r2SCAN+rVV10 run on YCa₃Sb₂ (space group Immm, No. 71) finished: real part of the dielectric constant at a wavelength of 633 nm = 10, imaginary part of the dielectric function at 633 nm = 5.7
r²SCAN run on SrPdPtGe2 (space group P4/nmm) finished: real part of the dielectric constant at a wavelength of 633 nm = -13, imaginary part of the dielectric function at 633 nm = 13
r²SCAN run on Y2Ni2Au (space group Cmmm) finished: real part of the dielectric constant at a wavelength of 633 nm = -4.8, imaginary part of the dielectric function at 633 nm = 18
r²SCAN run on ScPt2Au (space group I-4m2) finished: real part of the dielectric constant at a wavelength of 633 nm = 15, imaginary part of the dielectric function at 633 nm = 19
r²SCAN run on AlZn₃Sc₄ (space group R3̄m, No. 166) finished: real part of the dielectric constant at a wavelength of 633 nm = 0.18, imaginary part of the dielectric function at 633 nm = 22
r²SCAN run on Ra₂PtCmO₆ (space group Fm3̄m, No. 225) finished: real part of the dielectric constant at a wavelength of 633 nm = 4.1, imaginary part of the dielectric function at 633 nm = 0.43
r²SCAN run on Ag₂Y₂Sr (space group P4/mbm, No. 127) finished: real part of the dielectric constant at a wavelength of 633 nm = -7.1, imaginary part of the dielectric function at 633 nm = 9.5
r²SCAN run on ZnCo₄Ge₆ (space group I4̄2m, No. 121) finished: real part of the dielectric constant at a wavelength of 633 nm = 13, imaginary part of the dielectric function at 633 nm = 15
r²SCAN run on Cu₁₁As₃ (space group Amm2, No. 38) finished: real part of the dielectric constant at a wavelength of 633 nm = -4.2, imaginary part of the dielectric function at 633 nm = 24
r²SCAN run on NbTi₂Y (space group P4/mmm, No. 123) finished: real part of the dielectric constant at a wavelength of 633 nm = 1.4, imaginary part of the dielectric function at 633 nm = 20
r²SCAN run on Na2ZnSi (space group Cmcm) finished: real part of the dielectric constant at a wavelength of 633 nm = 19, imaginary part of the dielectric function at 633 nm = 13
r²SCAN run on Al₂Au₁₂Ag₅ (space group Immm, No. 71) finished: real part of the dielectric constant at a wavelength of 633 nm = -17, imaginary part of the dielectric function at 633 nm = 5.0
r²SCAN run on IrRhY₂Si₂ (space group Pmc2₁, No. 26) finished: real part of the dielectric constant at a wavelength of 633 nm = 6.4, imaginary part of the dielectric function at 633 nm = 13
r²SCAN run on La2FeZnN (space group P4/mmm) finished: real part of the dielectric constant at a wavelength of 633 nm = -3.8, imaginary part of the dielectric function at 633 nm = 13
r²SCAN run on CuNiNb₂ (space group P4/mmm, No. 123) finished: real part of the dielectric constant at a wavelength of 633 nm = -10, imaginary part of the dielectric function at 633 nm = 14
r²SCAN run on V2AuGa (space group P4/nmm) finished: real part of the dielectric constant at a wavelength of 633 nm = 15, imaginary part of the dielectric function at 633 nm = 21